Computed values

| compound | space group | system | method | remark | surface energy [J/m²] |
|---|---|---|---|---|---|
| Pt4Be | I4/m | (310) surface | r²SCAN | - | 1.50 |
| SrLaCuS₃ (strontium lanthanum copper sulfide) | Pnma | (001) slab | r²SCAN | - | 0.52 |
| YMg₄Cu intermetallic | Cmmm | (100) slab | r²SCAN | - | 0.99 |
| ordered SnTe₀.₅S₀.₅ | P2₁/m | (100) slab | r2SCAN+rVV10 | - | 0.23 |
| Zr2Si | I4/mcm | (112) surface | r²SCAN | - | 2.15 |
| Sm₅Pt₂Sb (samarium platinum antimonide) | I4/mcm | (001) slab | r²SCAN | - | 0.76 |
| ZrNb₂Cl₆ (zirconium niobium chloride) | P1̄ | (011̄) slab | r2SCAN+rVV10 | - | 0.28 |
| RbW₂O₆ (rubidium tungsten oxide) | Pmma | (201) slab | r²SCAN | - | 0.76 |
| C₃N₆Sn₂ | R3̄c | (101̄0) slab | r²SCAN | - | 0.30 |
| LuCuI₄ (lutetium copper iodide) | Pc | (021) slab | r²SCAN | - | 0.08 |
| B₅CN₄ | Pmma | (103) slab | r²SCAN | - | 3.12 |
| Ba₄Pt₃Si₂₀ (barium platinum silicide) | Pm3̄n | (111) slab | r²SCAN | - | 0.94 |
| Si5O4N4 | Pmc21 | (100) surface | PBEsol | - | 2.17 |
| MgTi₃O₇ (magnesium titanium oxide) | P1̄ | (102̄) slab | r²SCAN | - | 0.94 |
| Bi6Al5IrTe6O36 | P321 | (01-12) surface | r²SCAN | - | 0.98 |
| Lu₃Y₃MoAs₂ (lutetium yttrium molybdenum arsenide) | P6̄2m | (213̄0) slab | PBEsol | - | 1.08 |
| RbNaSnGeO5 | P21/c | (001) surface | r²SCAN | - | 0.39 |
| In₂O₆Te | P321 | (112̄0) slab | r2SCAN+rVV10 | - | 1.55 |
| Au₂B₂NaPt₆Y | P6/mmm | (101̄2) slab | r²SCAN | - | 1.42 |
| Re₃Pt₄ intermetallic | P6₃/m | (112̄0) slab | r²SCAN | - | 2.37 |
| Sc₂NiGa intermetallic | Fm3̄m | (211) slab | r²SCAN | - | 1.55 |
| BaHgSe2 | I4/mcm | (110) surface | r2SCAN+rVV10 | - | 0.54 |
| CaPb₂S₃ (calcium lead sulfide) | Immm | (001) slab | r2SCAN+rVV10 | - | 0.45 |
| RhSbSe | P2₁3 | (210) slab | r²SCAN | - | 1.24 |
| Cu3Ge2Ta2O12 | Pn-3 | (100) surface | r2SCAN+U | - | 1.25 |
| Sr₂NiO₄ (strontium nickel oxide) | Pnma | (011) slab | r²SCAN | perhaps lowered by a distortion | 0.77 |
| As₅La₃O₁₂ | R3 | (31̄2̄1) slab | r²SCAN | perhaps lowered by a distortion | 0.53 |
| ordered Mg₀.₈Zn₀.₂S | I4/m | (001) slab | r²SCAN | - | 0.48 |
| CNTaTi | P6₃mc | (101̄3) slab | r²SCAN | - | 2.71 |
| NiB36N36 | C2/m | (001) surface, no spin | r2SCAN+rVV10 | - | 0.21 |
| AcWN3 | R3c | (02-21) surface | r2SCAN+rVV10 | may be polar | 1.86 |
| KYTe₂ (potassium yttrium telluride) | R3̄m | (101̄4) slab | r²SCAN | - | 0.31 |